DFT results

Q: What does transition-state theory on ωB97M-V//r2SCAN+rVV10 with a CCSD(T) cluster correction give for the etch step (*O)2SiF2 + HF(g) → (*O)SiF3 + *OH (HF breaking the Si-O back bond, with a neighbouring group of the surface as the proton's relay; once the site has reacted with 1 HF) on amorphous SiO2 with 4.1 OH per nm² (at a site where one Si atom starts bonded to F at 1.57, F at 1.57, O at 1.61, O at 1.61 Å, 1.45 nm² cell) (remark: r2SCAN+rVV10 missed its lab check on barriers; a higher saddle may lie on the way; one patch of a glass that a learned potential made; one site of one small amorphous model; the surface is metastable, as it has a lower form)?
A: The log10 of the gas-surface reaction rate per open site in s⁻¹ at 1 Torr and 250 °C, gas phase as the initial state is -10.8, the log10 of the gas-surface reaction rate per open site in s⁻¹ at 1 Torr and 600 °C, gas phase as the initial state is -5.8, the log10 of the rate constant (s⁻¹) from the adsorbed state at 25 °C is -21.6, the log10 of the rate constant (s⁻¹) from the adsorbed state at 250 °C is -7.5 and the log10 of the rate constant (s⁻¹) from the adsorbed state at 600 °C is -0.1.

Q: What does transition-state theory on r2SCAN+rVV10 give for the reaction SiHCl3(g) → SiCl3* + H* (dissociative adsorption) at the two atoms of the upper terrace's last dimer (bare Si and bare Si) on clean Si(001)-(2×1) with rebonded SB steps (4.73 nm² slab cell) (remark: this method missed its lab check on barriers; the steps were kept buckled, though a level form with spins is lower in some methods)?
A: The common logarithm of the barrier-crossing frequency per free site, in s⁻¹, from the gas at 1 Torr and 400 °C is 0.6, the common logarithm of the barrier-crossing frequency per free site, in s⁻¹, from the gas at 1 Torr and 600 °C is 0.8, the common logarithm of the barrier-crossing frequency per free site, in s⁻¹, from the gas at 1 Torr and 800 °C is 1.0, the common logarithm of the barrier-crossing frequency per free site, in s⁻¹, from the gas at 1 Torr and 1000 °C is 1.1, the log10 of the rate constant in s⁻¹ from the adsorbed state at 400 °C is 8.6 and the log10 of the rate constant in s⁻¹ from the adsorbed state at 600 °C is 9.4.

Q: What does transition-state theory on HSE06-D3(BJ)//r2SCAN+rVV10 give for the etch step (*Ge)2GeF2 + HF(g) → (*Ge)GeF3 + *GeH (HF breaking the Ge-Ge back bond; once the site has reacted with 1 HF) on Si0.5Ge0.5(100)-(2×1), with one H on each dimer atom (1.22 nm² cell) (remark: r2SCAN+rVV10 missed its lab check on barriers; one random arrangement of the alloy)?
A: The log10 of the gas-surface reaction rate per open site in s⁻¹ at 1 Torr and 25 °C, gas phase as the initial state is -23.0, the log10 of the gas-surface reaction rate per open site in s⁻¹ at 1 Torr and 250 °C, gas phase as the initial state is -11.8, the log10 of the gas-surface reaction rate per open site in s⁻¹ at 1 Torr and 600 °C, gas phase as the initial state is -5.7, the log10 of the rate constant (s⁻¹) from the adsorbed state at 25 °C is -19.2, the log10 of the rate constant (s⁻¹) from the adsorbed state at 250 °C is -5.6 and the log10 of the rate constant (s⁻¹) from the adsorbed state at 600 °C is 1.7.